Calculated properties

awaruite (Ni₃Fe) (at 600 kelvin) was studied in DFT (r2SCAN), where its phonon frequency at which cumulative κ_lat reaches 50% of the total equals 162 cm-1 and its phonon frequency at which cumulative κ_lat reaches 90% of the total equals 224 cm-1. ZnHgTe₂ (#33) (at 300 kelvin) was studied in r2SCAN+rVV10, where its phonon frequency at which cumulative κ_lat reaches 50% of the total equals 18 cm-1 and its phonon frequency at which cumulative κ_lat reaches 90% of the total equals 76 cm-1. Within DFT (r2SCAN), BaTe2O6 (Cmcm) (at 300 K) is found to have a phonon frequency at which cumulative κ_lat reaches 50% of the total of 101 cm-1 and a phonon frequency at which cumulative κ_lat reaches 90% of the total of 443 cm-1. Within DFT (r2SCAN), SnZrO₄ (#119) (at 300 kelvin) is found to have a phonon frequency at which cumulative κ_lat reaches 50% of the total of 86 cm-1 and a phonon frequency at which cumulative κ_lat reaches 90% of the total of 250 cm-1. MgCN₂ (magnesium carbodiimide) (#194) (at 600 kelvin) was studied in DFT (r2SCAN), where its phonon frequency at which cumulative κ_lat reaches 50% of the total equals 171 cm-1 and its phonon frequency at which cumulative κ_lat reaches 90% of the total equals 284 cm-1. Within DFT (r2SCAN), Y₁₅GdO₂₄ (#5) (at 300 kelvin) is found to have a phonon frequency at which cumulative κ_lat reaches 50% of the total of 59 cm-1 and a phonon frequency at which cumulative κ_lat reaches 90% of the total of 126 cm-1. Within DFT (r2SCAN), tetragonal double perovskite barium holmium tantalate (at 300 kelvin) is found to have a phonon frequency at which cumulative κ_lat reaches 50% of the total of 116 cm-1 and a phonon frequency at which cumulative κ_lat reaches 90% of the total of 334 cm-1. Cr₂MnF₈ (#121) (at 600 kelvin) was studied in r2SCAN+U, where its phonon frequency at which cumulative κ_lat reaches 50% of the total equals 84 cm-1 and its phonon frequency at which cumulative κ_lat reaches 90% of the total equals 250 cm-1. Al₄SiO₈ (#12) (at 600 kelvin) was studied in DFT (r2SCAN), where its phonon frequency at which cumulative κ_lat reaches 50% of the total equals 154 cm-1 and its phonon frequency at which cumulative κ_lat reaches 90% of the total equals 379 cm-1. Within DFT (r2SCAN), InSbS4 (Imma) (at 600 K) is found to have a phonon frequency at which cumulative κ_lat reaches 50% of the total of 37 cm-1 and a phonon frequency at which cumulative κ_lat reaches 90% of the total of 78 cm-1. Within r2SCAN+rVV10, Cs2Rb2ZnAs2 (R-3m) (at 300 K) is found to have a phonon frequency at which cumulative κ_lat reaches 50% of the total of 24 cm-1 and a phonon frequency at which cumulative κ_lat reaches 90% of the total of 58 cm-1. Ba₄TeSeS₂ (#10) (at 300 kelvin) was studied in r2SCAN+rVV10, where its phonon frequency at which cumulative κ_lat reaches 50% of the total equals 37 cm-1 and its phonon frequency at which cumulative κ_lat reaches 90% of the total equals 83 cm-1.